We ran MACE-MPA-0 (machine-learned potential) on O7 Sc1 Si2 Y1 in C2 (remark: without LO-TO splitting) and found that its top optical phonon is 1014 cm-1.
We ran SevenNet-0 (machine-learned potential) on Bi2 O6 Sn1 Zn1 in R3 and found that its shear modulus (Hill average) is 27.01 GPa, its Young's modulus (Hill average) is 73.17 GPa, its elastic constant C11 is 165.2 GPa, its elastic constant C12 is 103.2 GPa, its elastic constant C13 is 40.39 GPa and its elastic constant C33 is 104.5 GPa.
When KLi4NbO5 in P-1 (+3% biaxial strain in the (001) plane) is calculated with GGA-PBEsol (remark: doubtful), the mean electron mass is 3.55 m_e.
When Ga6AlN7 in C2/m (-0.5% biaxial strain in the (100) plane) is calculated with GGA-PBE (remark: doubtful), the mean electron mass is 0.25 m_e.